Simulation summary

monoclinic ZrO2 (P21/c), Si on Zr's site next to Y on Zr's site, charge 0, spin 1/2, about C1 symmetry, nucleus: Zr with 7 O at 2.05 to 2.22 Å, 2.19 Å from the atom with the most spin by r²SCAN on HSE06 geometries (remark: a lower, rearranged state exists; the isotropic part lacks core polarization; in a test radical the isotropic part was over 25% off the all-electron value) -> ⁹¹Zr dipolar hyperfine term T (A∥ = a_iso + 2T) -0.89 MHz
HZO (HfZrO4) (Pc), Y_{Zr}–F_{O}, polar orthorhombic phase, Hf and Zr in alternate (001) planes, charge -1, spin 1/2, on the O site with 1 Hf and 2 Zr at a mean 2.11 Å, about C1 symmetry, nucleus: Zr with 7 O at 2.07 to 2.22 Å, 3.33 Å from the atom with the most spin by DD-PBE0 on HSE06 geometries (remark: hardly checked against measurements for such a metal; this charge is never the stable one; the orbital term is left out, and may be large; the isotropic part lacks core polarization) -> ⁹¹Zr dipolar hyperfine term T (A∥ = a_iso + 2T) -3.22 MHz
α-Al2O3 (R-3c), La on Al's site next to Zr on Al's site, charge 0, spin 1/2, about C3 symmetry, nucleus: Zr with 6 O at 2.08 to 2.13 Å, part of the defect and with the most spin by r²SCAN on HSE06 geometries (remark: hardly checked against measurements for such a metal; the orbital term is left out, and may be large; the isotropic part lacks core polarization; in a test radical the isotropic part was over 25% off the all-electron value) -> ⁹¹Zr dipolar hyperfine term T (A∥ = a_iso + 2T) -15.2 MHz
monoclinic HfO2 (P21/c), W on Hf's site next to Zr on Hf's site, charge +1, spin 1/2, about C1 symmetry, nucleus: Zr with 7 O at 2.04 to 2.29 Å, part of the defect, 3.45 Å from the atom with the most spin by r²SCAN on HSE06 geometries (remark: hardly checked against measurements for such a metal; the isotropic part lacks core polarization; in a test radical the isotropic part was over 25% off the all-electron value) -> ⁹¹Zr dipolar hyperfine term T (A∥ = a_iso + 2T) -0.19 MHz